DFT results

Sn(NEtMe)4 adsorbed on bare Cu(111), coverage 0.67 per nm², intact by r2SCAN+rVV10 (remark: partly dissociated, with a bond stretched by over 18%; at best metastable, as a reacted form is lower in r2SCAN+rVV10) => deformation energy of the surface 0.31 eV, deformation energy of the adsorbate 3.02 eV, interaction energy of the deformed adsorbate and surface -5.56 eV, nonlocal dispersion term of the adsorption energy -1.35 eV
(3-aminopropyl)triethoxysilane adsorbed on amorphous SiO2 with 4.1 Si-CH3 per nm², intact molecule, surface coverage 0.69 nm^-2 by r2SCAN+rVV10 (remark: one small patch, and a learned potential made the glass) => deformation energy of the surface 0.07 eV, deformation energy of the adsorbate 0.08 eV, interaction energy of the deformed adsorbate and surface -1.01 eV, nonlocal dispersion term of the adsorption energy -0.67 eV
MeOH adsorbed on TiN(111), with a full layer of NH in the places of the next N, coverage 1.08 per nm², intact by r2SCAN+rVV10 (remark: an idealized termination) => deformation energy of the surface 0.05 eV, deformation energy of the adsorbate 0.00 eV, interaction energy of the deformed adsorbate and surface -0.49 eV, nonlocal dispersion term of the adsorption energy -0.17 eV, zero-point energy change on adsorption 0.04 eV, highest harmonic wavenumber of the adsorbate 3631 cm-1
SiMe4 adsorbed on Si(110), with one H on each top Si atom, coverage 0.80 per nm², intact by r2SCAN+rVV10 => deformation energy of the surface 0.00 eV, deformation energy of the adsorbate 0.00 eV, interaction energy of the deformed adsorbate and surface -0.28 eV, nonlocal dispersion term of the adsorption energy -0.22 eV
CO2 adsorbate on a clean bixbyite In2O3(111) slab, intact molecule, surface coverage 0.56 nm^-2 by r2SCAN+rVV10 => deformation energy of the surface 0.72 eV, deformation energy of the adsorbate 2.52 eV, interaction energy of the deformed adsorbate and surface -4.06 eV, nonlocal dispersion term of the adsorption energy -0.19 eV, zero-point energy change on adsorption 0.05 eV, highest harmonic wavenumber of the adsorbate 1806 cm-1
atomic H adsorbed on fluorinated α-Al2O3(1-102), with 8.2 terminal F and 8.2 bridging F per nm², coverage of 0.82 nm⁻² by r2SCAN+rVV10 (remark: the surface is metastable, as it has a lower form) => deformation energy of the surface 0.00 eV, interaction energy of the deformed adsorbate and surface -0.07 eV, nonlocal dispersion term of the adsorption energy -0.03 eV, zero-point energy change on adsorption 0.03 eV, highest harmonic wavenumber of the adsorbate 242 cm-1
AlEt3 adsorbed on Ru(0001), with a quarter layer of O in hcp hollows (2×2), intact molecule, surface coverage 0.99 nm^-2 by r2SCAN+rVV10 => deformation energy of the surface 0.12 eV, deformation energy of the adsorbate 0.58 eV, interaction energy of the deformed adsorbate and surface -3.27 eV, nonlocal dispersion term of the adsorption energy -0.88 eV
GaCl3 adsorbed on bare Ge(100), with buckled dimers (p(2×2)), coverage 0.78 per nm², intact by r2SCAN+rVV10 => deformation energy of the surface 0.67 eV, deformation energy of the adsorbate 2.01 eV, interaction energy of the deformed adsorbate and surface -4.95 eV, nonlocal dispersion term of the adsorption energy -0.32 eV, zero-point energy change on adsorption 0.01 eV, highest harmonic wavenumber of the adsorbate 425 cm-1
adsorption system of Cr(CO)6 on hydroxylated ZrO2(-111) (monoclinic phase), 4.5 bridging OH nm^-2, intact molecule, surface coverage 0.75 nm^-2 by r2SCAN+rVV10 => deformation energy of the surface 0.03 eV, deformation energy of the adsorbate 0.03 eV, interaction energy of the deformed adsorbate and surface -0.78 eV, nonlocal dispersion term of the adsorption energy -0.43 eV
ZnEt2 adsorbed on hydroxylated monoclinic HfO2(-111), with 2.3 terminal OH and 2.3 bridging OH per nm², coverage 0.76 per nm², intact by r2SCAN+rVV10 => deformation energy of the surface 0.63 eV, deformation energy of the adsorbate 0.88 eV, interaction energy of the deformed adsorbate and surface -3.11 eV, nonlocal dispersion term of the adsorption energy -0.58 eV
SiH(NMe2)3 adsorbed on fluorinated wurtzite ZnO(10-10), with 11.9 F per nm², intact molecule, surface coverage 0.75 nm^-2 by r2SCAN+rVV10 (remark: the surface is metastable, as it has a lower form; a bond of the surface opens) => deformation energy of the surface 0.85 eV, deformation energy of the adsorbate 0.50 eV, interaction energy of the deformed adsorbate and surface -2.94 eV, nonlocal dispersion term of the adsorption energy -0.54 eV
SiCl4 on OH-terminated hexagonal La2O3(0001) with 10.0 OH per square nanometre, intact molecule, surface coverage 0.83 nm^-2 by r2SCAN+rVV10 (remark: one of several forms of this termination; the surface is metastable, as it has a lower form; at best metastable, as a reacted form is lower in r2SCAN+rVV10; a bond of the surface opens) => deformation energy of the surface 2.35 eV, deformation energy of the adsorbate 3.78 eV, interaction energy of the deformed adsorbate and surface -8.70 eV, nonlocal dispersion term of the adsorption energy -0.53 eV, zero-point energy change on adsorption 0.02 eV, highest harmonic wavenumber of the adsorbate 953 cm-1